{"compound": "amorphous InGaZnO4 (cooled at 270 K/ps)", "system": "O atom (bonded to 2 In and 1 Ga; 2.35 Å from the defect) at interstitial H (charge +1; as a hydroxyl; nearest metals Ga at 2.4 Å, Zn at 2.5 Å, Ga at 3.2 Å, Ga at 3.3 Å and In at 3.4 Å)", "method": "r²SCAN", "remark": "such values missed their lab check; a learned potential made the glass", "¹⁷O quadrupolar coupling constant C_Q [MHz]": 4.57, "asymmetry parameter η of the electric field gradient tensor": 0.60}